Computed values

orthorhombic Mg₃S₂Se (Immm), (010) slab, 10.6 Å film by DFT-HSE06 → mean distance to the closest neighbouring atom 2.579 Å, separation of the film's two opposite outermost atomic planes 8.310 Å, shortest interatomic distance 2.509 Å
orthorhombic Bi₂LaSb₂ (Cmcm), (110) slab, 8.8 Å film by DFT-PBEsol → DOS near EF (about ±0.2 eV) 0.631 states/eV per atom
Nb2CrRuN2 (P4mm), (110) surface, 6.4 Å film by DFT-PBEsol → computed band-gap energy 0.0 eV
trigonal Ge₂K₂O₇Pb₂ (P-3), neutral missing oxygen atom (4-fold site), 26-atom cell by WC → computed largest energy gap near the Fermi level 1.907 eV, computed electronic gap between occupied and empty levels 1.907 eV
IrAsTe (P213), (001) surface, 9.2 Å film by BLYP → electron affinity χ 4.3 eV
Mn2B (I4/mcm), Mo substituting for Mn, 1 in 16 by DFT-PBEsol (remark: doubtful) → max. atomic spin moment ms 0.425 μB
Hf2Ta4C5 (C2/m), Si substituting for C (next to 6 Hf), 1 in 15 by PET-OMAD-S (machine-learned potential) → substitutional energy 1.2 eV
Fe4IrAl5, (110) film, about 8 Å thick by HSE12 → computed band-gap energy 0.0 eV